Simulation summary

When a two-dimensional crystal of PbClI in P3m1 (2 layers thick) is calculated with vdW-DF-cx (remark: doubtful), the ionization energy is 6.20 eV.
We ran HSE06 on an Au-on-Ag substitution (Au_Ag) in GaAgMg2Se4 in I-42m (on 1 of 8 sublattice sites) and found that its calculated largest gap near EF is 2.299 eV and its calculated HOMO-LUMO gap is 2.299 eV.
We ran HSE06 on a two-dimensional crystal of Pt2SSe2Te in P21 (4 layers thick) and found that its electron band mass is 0.71 m0.
When a neutral In vacancy defect (Vac_In) (site 1 of 4) in Al4In4PAs7 in R3m (48-atom supercell) is calculated with r2SCAN+D3(BJ) (remark: doubtful), the total spin moment per cell is 0.989 Bohr magnetons.